| formula | space group | case | functional | result |
|---|---|---|---|---|
| Al₂CoSO₈ | Cmmm, No. 65 | biaxially strained by -1.6% in the (001) plane | DFT-PBEsol | atomic volume 8.3 Å³/atom |
| CoAuNa₂O₄ | Pm, No. 6 | - | LMBJ | largest local spin magnetic moment μ_spin 1.968 μ_B |